Calculated properties

orthorhombic BaLa₂NiO₅ (Immm) by r²SCAN+U → electrons per atom (filled shells, Ba 5p) 5.9, band centre from the valence band top (filled shells, Ba 5p) -11.84 eV, electrons per atom (filled shells, La 5d) 1.3, band centre from the valence band top (filled shells, La 5d) -2.53 eV, electrons per atom (filled shells, La 4f) 0.2, band centre from the valence band top (filled shells, La 4f) -1.61 eV